## cassiterite (stannic oxide), Al_{Sn} defect, in the growth that favours it most
r2SCAN with HSE06 band edges results
remark: further charges may be stable
formation energy at the VBM for charge state +2: 2.48 eV
formation energy at the VBM for charge state +1: 2.07 eV
formation energy at the VBM for charge state 0: 2.07 eV
formation energy at the VBM for charge state -1: 3.18 eV

## tetragonal Ga2SbP (I-42d, #122), V_{P} defect, in the growth that favours it most
r2SCAN with HSE06 band edges results
formation energy at the VBM for charge state -3: 5.43 eV